First-principles data

## Mg3Ru in Pmmn
r²SCAN results
interband contribution to ε2 at 0.5 eV: 71
interband contribution to ε2 at 0.75 eV: 39
interband contribution to ε2 at 1 eV: 37
interband contribution to ε2 at 1.25 eV: 30
interband contribution to ε2 at 1.5 eV: 26
interband contribution to ε2 at 2 eV: 21

## Sc2Ru3Si4 in C2/c
r²SCAN results
interband contribution to ε2 at 0.5 eV: 21
interband contribution to ε2 at 0.75 eV: 13
interband contribution to ε2 at 1 eV: 16
interband contribution to ε2 at 1.25 eV: 17
interband contribution to ε2 at 1.5 eV: 20
interband contribution to ε2 at 2 eV: 22

## FeNi4Pt4 in I4/mmm
r²SCAN results
interband contribution to ε2 at 0.5 eV: 75
interband contribution to ε2 at 0.75 eV: 46
interband contribution to ε2 at 1 eV: 46
interband contribution to ε2 at 1.25 eV: 41
interband contribution to ε2 at 1.5 eV: 41
interband contribution to ε2 at 2 eV: 26

## Zr2GeSb in R-3m
r²SCAN results
interband contribution to ε2 at 3 eV: 15
interband contribution to ε2 at 5 eV: 11

## PdCu6 in R-3m
r²SCAN results
interband contribution to ε2 at 0.5 eV: 28
interband contribution to ε2 at 0.75 eV: 37
interband contribution to ε2 at 1 eV: 13
interband contribution to ε2 at 1.25 eV: 11
interband contribution to ε2 at 1.5 eV: 11
interband contribution to ε2 at 2 eV: 11

## Y5Cu2Bi in I4/mcm
r²SCAN results
interband contribution to ε2 at 0.5 eV: 60
interband contribution to ε2 at 0.75 eV: 46
interband contribution to ε2 at 1 eV: 37
interband contribution to ε2 at 1.25 eV: 25
interband contribution to ε2 at 1.5 eV: 20
interband contribution to ε2 at 2 eV: 12

## MgCu6Zn6 in Immm
r²SCAN results
interband contribution to ε2 at 0.5 eV: 64
interband contribution to ε2 at 0.75 eV: 42
interband contribution to ε2 at 1 eV: 46
interband contribution to ε2 at 1.25 eV: 37
interband contribution to ε2 at 1.5 eV: 33
interband contribution to ε2 at 2 eV: 22

## Mg4Pd15Sb in P4/mmm
r²SCAN results
interband contribution to ε2 at 0.5 eV: 109
interband contribution to ε2 at 0.75 eV: 55
interband contribution to ε2 at 1 eV: 38
interband contribution to ε2 at 1.25 eV: 28
interband contribution to ε2 at 1.5 eV: 23
interband contribution to ε2 at 2 eV: 20

## NbNi6Ge in P-6m2
r²SCAN results
interband contribution to ε2 at 0.5 eV: 34
interband contribution to ε2 at 0.75 eV: 51
interband contribution to ε2 at 1 eV: 51
interband contribution to ε2 at 1.25 eV: 30
interband contribution to ε2 at 1.5 eV: 39
interband contribution to ε2 at 2 eV: 39

## YMnC2 in Amm2
r²SCAN results
interband contribution to ε2 at 0.5 eV: 1.7
interband contribution to ε2 at 0.75 eV: 5.2
interband contribution to ε2 at 1 eV: 6.3
interband contribution to ε2 at 1.25 eV: 7.5
interband contribution to ε2 at 1.5 eV: 11
interband contribution to ε2 at 2 eV: 14

## Mg3Ni2AuIn3 in P-62m
r²SCAN results
interband contribution to ε2 at 3 eV: 18
interband contribution to ε2 at 5 eV: 4.4

## La2NiGa6 in Fm-3m
r²SCAN results
interband contribution to ε2 at 3 eV: 14
interband contribution to ε2 at 5 eV: 9.5